DFT results

## bixbyite indium oxide in Ia-3, no. 206, Br interstitial defect
the study of a defect (r2SCAN, against HSE06's band edges) results
ΔEf of the defect at midgap under optimal growth conditions for its formation: 5.46 eV
midgap interstitial formation energy E_form relative to the elemental phase: 4.38 eV

## orthorhombic silica (SiO2) in Ibam, no. 72, substitutional Cr impurity at the Si site
the study of a defect (r2SCAN, against HSE06's band edges) results
ΔEf of the defect at midgap under optimal growth conditions for its formation: 1.42 eV